PBEsol on HSE06 geometries predicts that Hf(Si)–Sn(Si) in alpha-quartz silicon dioxide (charge -1, spin 1/2, about C1 symmetry, nucleus: Hf with 4 O at 1.87 to 1.94 Å, part of the defect, 3.49 Å from the atom with the most spin) (remark: a lower, rearranged state exists) has a spin density integrated over the atom's Voronoi cell of 0.002 electrons.
PBEsol on HSE06 geometries predicts that Zn(Si) in 3C-silicon carbide (3C polytype, charge +1, spin 3/2, about Td symmetry, nucleus: Si with 4 C at 1.88 to 1.89 Å, 4.64 Å from the atom with the most spin, mean of 12 alike) has a spin density integrated over the atom's Voronoi cell of 0.005 electrons.
DD-PBE0 on HSE06 geometries gives Ga(Si)–Ni(i) in c-silicon (charge 0, spin 1/2, about Cs symmetry, nucleus: Si with 4 Si at 2.34 to 2.36 Å, 4.51 Å from the atom with the most spin, mean of 2 alike) a spin density integrated over the atom's Voronoi cell of 0.022 electrons.
r²SCAN on HSE06 geometries predicts that S(O)–F(i) in monoclinic hafnia (space group P2_1/c) (charge 0, spin 1/2, on the O site with 3 Hf at a mean 2.08 Å, about C1 symmetry, nucleus: Hf with 7 O at 2.04 to 2.24 Å, 4.08 Å from the atom with the most spin) (remark: this charge is never the stable one) has a spin density integrated over the atom's Voronoi cell of 0.007 electrons.